At the LDA (CP2K, unrelaxed, minimal basis, transmission mesh ang: 130) level, the Σ17(410) Cu GB with S_Cu at the loose site shows an area-specific resistance of 0.5545 fΩ m².
According to PET-MAD (a learned potential), S jump in a-SiO₂ (model C, path O–Si⁴⁺–O, site 139, θ(Si–O–Si) = 165°, 139°) has a formation energy with respect to the atom in crystalline silicon of 2.54 eV and a reaction energy of the hop of 0.126 eV.
According to r²SCAN (our DFT code, on a learned potential's structure), the Ru (101̄4) grain boundary has an area-specific resistance of 0.597 fΩ m².
According to kinetic Monte Carlo on the mean of r²SCAN and BEEF-vdW, oxygen on Rh(111), after 100 L of O2 at 300 K has an oxygen coverage of 0.46 ML.
At the kinetic Monte Carlo on BEEF-vdW (VASP) level, oxygen on Mo(110), after 10 L of O2 at 450 K shows an oxygen coverage of 0.64 ML.
At the PET-MAD (a learned potential) level, H hopping along Si⁰-Si¹⁺-O at a thick Si(001)/SiO2 interface, model H (entry 29: Si-Si 2.36 Å, Si-O-Si 145°) at +4.0% strain shows a formation energy with respect to the atom in crystalline silicon of -0.599 eV and an E_m of 0.874 eV.
According to PET-MAD (a learned potential), B migration along the Si⁰-Si³⁺-O path at the Si(110)/SiO₂ interface (model E, entry 2, Si-Si bond length 2.30 Å, Si-O-Si angle 121°) in the +1 charge state has a reaction energy of the hop of 0.814 eV and an E_m of 1.83 eV.
According to PET-MAD (a learned potential), a (112̄3) Ru grain boundary containing one F atom in each of interstitial voids 1 and 2 has a GB segregation energy E_seg per defect of -1.86 eV, a grain boundary formation energy of -0.535 J/m² and an excess volume ΔV/A of 0.973 Å.
According to PET-MAD (a learned potential), a Σ17(530) Mo grain boundary doped interstitially with C at position 1 has a GB segregation energy E_seg per defect of -1.69 eV, a grain boundary formation energy of 0.846 J/m² and an excess volume ΔV/A of 0.228 Å.
At the r²SCAN (VASP, relaxed) level, Se replacing Si in the amorphous Ti₀.₅₀(Si,Ge)0.50 contact film on Si₀.₅Ge₀.₅ (site 20, 6 Ti and 1 Si neighbors, wide sample 9) shows a segregation energy E_seg from the bulk of -2.33 eV, an electron Schottky barrier shift Δφ_Bn of -0.0156 eV and a dopant-induced volume change ΔV of 1.71 Å^3.
According to LDA (SIESTA, on a learned potential's structure, single-ζ), a Σ7(123) tungsten grain boundary containing an interstitial oxygen impurity at site 1 has an area-specific resistance of 1.362 fΩ m².
According to PET-MAD (a learned potential), Pt hopping along Si³⁺-O-Si⁴⁺ at a Si(110)/SiO2 interface, model G (across 18: Si-O-Si 140°) at -0.1% strain has a reaction energy of the hop of 1.99 eV and an E_m of 2.71 eV.
At the HSE06 (our DFT code, free layers: 2, k points: 12, layers: 4, vacuum ang: 17) level, oxygen on Nb(110) shows an O adsorption energy at 1/4 ML coverage of -4.92 eV, an oxygen adsorption energy for the coverage step from 1/4 to 1/2 ML of -4.64 eV, a differential adsorption energy of oxygen on going from 1/2 to 1 monolayer of -3.85 eV and a work-function change Δφ at 1/4 monolayer of -0.25 eV.
According to r²SCAN (VASP, on a learned potential's structure, mesh ang: 32), a (112̄1) GB in Ru with S occupying interstitial sites 1 and 2 and substituting for Ru at both the expanded and compressed sites has a GB segregation energy E_seg per defect of -1.90 eV and a grain boundary formation energy of -4.78 J/m².
At the PET-MAD (a learned potential, unrelaxed) level, Si-site In at the junction of amorphous Ti₀.₅₀(Si,Ge)0.50 with Si₀.₅Ge₀.₅ (sample no. 9, layer 3, site no. 2, local environment: 2 Ge, 2 Si) shows a segregation energy E_seg from the bulk of -0.408 eV.
At the PET-MAD (a learned potential) level, the Si⁰–Si²⁺–O diffusion pathway for oxygen at the interface between (001) silicon and SiO₂ (model B, entry 72: Si–Si = 2.32 Å, Si–O–Si = 174°) shows a reaction energy of the hop of 5.28 eV and an E_m of 5.28 eV.
According to r²SCAN, Si₀.₅Ge₀.₅ contacted by amorphous Ti₀.₅₀(Si,Ge)0.50 (wide sample 7) with S in place of Ge at site 6 of plane 3 (neighboring atoms: 1 Ge, 3 Si) has a dopant-induced volume change ΔV of -0.464 Å^3, an energy remaining after the dopant is removed of 0.00063 eV and a magnitude of the residual volume change after removing the dopant of 0.29 Å^3.
According to HSE06 (VASP), O₂ on a clean Pd monolayer on Ru(0001) has an activation barrier for dissociation of O₂ of 1.2 eV, an energy change on dissociative chemisorption of O₂ of -0.651 eV and a work function prior to adsorption of O₂ of 4.86 eV.
According to PET-MAD (a learned potential), Ba migrating along Al-O-Si⁴⁺ (Al substituting for Si⁴⁺) in amorphous SiO₂ (model A, across 1, Si-O-Si bond angle 119°) has a formation energy with respect to the atom in crystalline silicon of -10.3 eV and a reaction energy of the hop of 0.0464 eV.
At the BEEF-vdW (Quantum ESPRESSO, free layers: 2, k points: 12, layers: 4) level, O-covered Pt(111) under a strain of -1.3% shows an O adsorption energy at 1/4 ML coverage of -0.863 eV, an oxygen adsorption energy for the coverage step from 1/4 to 1/2 ML of -0.294 eV, a differential adsorption energy of oxygen on going from 1/2 to 1 monolayer of 0.829 eV and a perpendicular stretch frequency ν_⊥ of O adatoms at 1/4 ML of 450 cm^-1.
According to r²SCAN (our DFT code), chemisorbed O on 1 ML of Mo on Rh-covered Ir(111) has an O adsorption energy at 1/4 ML coverage of -4.26 eV, an oxygen adsorption energy for the coverage step from 1/4 to 1/2 ML of -4.30 eV, a differential adsorption energy of oxygen on going from 1/2 to 1 monolayer of -3.81 eV and a perpendicular stretch frequency ν_⊥ of O adatoms at 1/4 ML of 538 cm^-1.
At the r²SCAN (VASP, four layers) level, O on Re(0001) shows an O adsorption energy at 1/4 ML coverage of -3.72 eV, an oxygen adsorption energy for the coverage step from 1/4 to 1/2 ML of -3.58 eV, a work-function change Δφ at 1/4 monolayer of 0.11 eV and a perpendicular stretch frequency ν_⊥ of O adatoms at 1/4 ML of 551 cm^-1.
At the PET-MAD (a learned potential) level, a Σ5(210) grain boundary in Ir with P in hole 1 and B in hole 2, in a 4-fold cell shows a GB segregation energy E_seg per defect of -1.22 eV and an excess volume ΔV/A of 0.570 Å.
At the BEEF-vdW (VASP) level, atomic oxygen on a Rh monolayer on Zn/Rh(111) at a strain of -2% shows an O adsorption energy at 1/4 ML coverage of -1.88 eV, an oxygen adsorption energy for the coverage step from 1/4 to 1/2 ML of -1.04 eV, a differential adsorption energy of oxygen on going from 1/2 to 1 monolayer of -0.269 eV, a work-function change Δφ at 1/4 monolayer of 0.36 eV and a perpendicular stretch frequency ν_⊥ of O adatoms at 1/4 ML of 526 cm^-1.